Calculated properties

Nb4MoTe4 (I4/m)
functional: DFT-r2SCAN
net magnetization: 0.00 Bohr magnetons per atom